ferroelectric orthorhombic hafnia, C_O–Zr_Hf, charge +1, spin 1/2, on the O site with 4 Hf at a mean 2.18 Å, about C1 symmetry, nucleus: Hf with 7 O at 2.03 to 2.25 Å, 4.51 Å from the atom with the most spin
functional: HSE
remark: the electron may be partly the host's own; the isotropic part lacks core polarization
A_iso(¹⁷⁷Hf): 12.1 MHz
¹⁷⁷Hf dipolar HFC A_dip (A∥ = A_iso + 2A_dip): 1.00 MHz

HZO (space group Pc), Al_Zr–N_O, polar orthorhombic phase, Hf and Zr in alternate (001) planes, charge +1, spin 1/2, on the O site with 1 Hf and 2 Zr at a mean 2.11 Å, about C1 symmetry, nucleus: Hf with 6 O at 2.03 to 2.20 Å and 1 N at 2.34 Å, 2.34 Å from the atom with the most spin
functional: r2SCAN on HSE06 geometries
remark: the isotropic part lacks core polarization
A_iso(¹⁷⁷Hf): -17.8 MHz
¹⁷⁷Hf dipolar HFC A_dip (A∥ = A_iso + 2A_dip): -0.70 MHz